First-principles data

alpha-quartz SiO2 (P3221), Fe on Si's site, charge -1, spin 5/2, about C2 symmetry, nucleus: O with 2 Si at 1.60 to 1.63 Å, 4.03 Å from the atom with the most spin, mean of 2 alike / HSE06 / isotropic hyperfine parameter a for ¹⁷O -0.30 MHz / ¹⁷O axial hyperfine parameter b with A∥ = a + 2b -0.21 MHz / eQV_zz/h at the ¹⁷O nucleus -5.14 MHz / nuclear quadrupole coupling asymmetry η 0.30 / ∫(ρ↑ − ρ↓) dV over the atom's Voronoi cell 0.002 electrons / p-orbital spin population in the atom's PAW sphere 0.002 electrons
monoclinic HfO2 (P21/c), interstitial W, charge -3, spin 1/2, about C1 symmetry, nucleus: O with 3 Hf at 2.05 to 2.09 Å, 3.0 Å from the atom with the most spin / r2SCAN on HSE06 geometries (remark: this charge is never the stable one; in a test radical the isotropic part was over 25% off the all-electron value) / isotropic hyperfine parameter a for ¹⁷O -40.3 MHz / ¹⁷O axial hyperfine parameter b with A∥ = a + 2b -8.10 MHz